| Compound | Space group | System | Method | Remark | Surface energy γ [J/m^2] |
|---|---|---|---|---|---|
| (001) Hf2CrN3 surface | Immm | 4.6 Å film | PET-OMat-S (machine-learned potential) | - | 2.57 |
| SrCaAu2Ga2 | P-3m1 | (11-20) surface, 4.6 Å film | HISS | doubtful: it includes the strain energy of another functional's geometry | 0.85 |
| (001) ZnSb2 surface | P21/c | 8.6 Å film | PBEsol | - | 0.43 |
| (010) Ta3WMo surface | C2/m | 4.5 Å film | SevenNet-0 (machine-learned potential) | - | 2.49 |
| (110) Ba2AuP surface | Fm-3m | 11.0 Å film | MS1 | doubtful: it includes the strain energy of another functional's geometry | 0.48 |
| (11-20) Sc2SeS surface | R3m | 7.3 Å film | r2SCAN+rVV10 | - | 1.35 |
| (100) CaAg2SnS4 surface | I-42m | 12.2 Å film | MACE-MPA-0+D3(BJ) (machine-learned potential) | - | 0.78 |
| (010) SrHOBr surface | C2/m | 8.5 Å film | MACE-MPA-0+D3(BJ) (machine-learned potential) | - | 0.56 |